r2SCAN gives L12 TiIr3 (space group Pm-3m) an rms Fermi velocity of 5.28 10⁵ m/s, a plasma frequency along the a axis of 5.88 eV, a plasma frequency for light polarized along b of 5.88 eV and a plasma energy along the c direction of 5.88 eV.
HSE06 predicts that AlZn2PN4 (space group I-4) has an electron complexity factor (HSE06) of 1.6, a smallest principal electron effective mass (HSE06) of 0.36 m₀, an effective mass m* of electrons along the axis of largest mass from the HSE06 hybrid functional of 0.51 m₀, a minimum same-k energy spacing from the lowest conduction band to the next near the conduction band minimum in HSE06 of 0.02 eV, an assured n-type complexity factor calculated with the HSE06 hybrid functional of 1.6 and an assured electron density-of-states effective mass (HSE06) of 0.54 m₀.
HSE06 gives MgBa3Si2O8 (space group P-3) a calculated bandgap energy of 6.60 eV.
r2SCAN gives Zr2IrCu (space group Pmc21) a formation energy per atom of -0.60 eV atom⁻¹.
RPBE predicts that the (101) facet of CuPdCa (space group Pnma) has a ΔE_CO* (RPBE) of -1.01 eV.
r2SCAN+U gives FeYBaO4 (space group Pnma) a calculated density of 5.97 g/cc and an energy relative to the most stable decomposition products of -19 meV per atom.
r2SCAN predicts that PdNiAs (space group P-62m) has a bulk modulus K of 166 GPa.
r2SCAN predicts that Mo15Rb3Se17 (space group P63/m) has a modulus of elasticity in shear of 16 GPa and a modulus of elasticity in tension of 41 GPa.
r2SCAN+rVV10 predicts that BeCdTe2 (space group I-42d) has a formation energy per atom of -0.47 eV atom⁻¹.
r2SCAN gives the (20-25) facet of Co3Y2Si (space group R-3m) a work function of 3.15 eV.
r2SCAN predicts that WSc2C2 (space group C2/c) has a mean atomic volume of 14.0 A^3/atom.
r2SCAN gives Ag8Cd15Al8WO32 (space group I-4) a mean atomic volume of 14.3 A^3/atom.